Computed values

H-transfer step from adsorbed CHC(O)O to the Ru(101̄5) surface, CHC(O)O* → CC(O)O* + H*; r²SCAN+rVV10//rev-vdW-DF2 (remark: not checked against measurements); ΔE_rxn (species adsorbed separately): -0.64 eV
bcc Mo(110) roughened by a compact island of about half a monolayer of its own atoms, periodic surface cell of 112 Å²; r²SCAN + Boltzmann transport (remark: this method missed its lab check); 1 - p (0 for a specular surface): 0.771; (ρ_film − ρ0)·t/2 for a thick film with two identical surfaces, averaged over current directions: 8.12 μΩ cm nm; one surface's contribution to (ρ − ρ0)d in a thick film with current along [001]: 9.56 μΩ cm nm; one surface's contribution to (ρ − ρ0)d in a thick film with current along [11̄0]: 6.68 μΩ cm nm
a free-standing (101) film of 4 cation layers cut from anatase (I41/amd) TiO2, 2×1 cell, with 4 HF taken up on each face per 39 Å² cell; r²SCAN on r²SCAN+rVV10 geometries (remark: not checked against measurements); surface energy σ (mean of both faces, relative to the crystal and free HF at 0 K): -1.1 J m-2; energy of adsorption on the initially bare film, per HF (negative when energetically favoured): -1.055 eV
tungsten silicide in I4/mmm, Ge_Si center; GGA-PBEsol (remark: not checked against measurements); relative formation energy of Ge (most stable site = 0) under extreme W-rich conditions, at which a native defect forms at no energy cost: 0.00 eV; relative formation energy of Ge (most stable site = 0) under extreme Si-rich conditions, at which a native defect forms at no energy cost: 0.00 eV; formation energy relative to the most stable Ge site, at the midpoint of the chemical potential range: 0.00 eV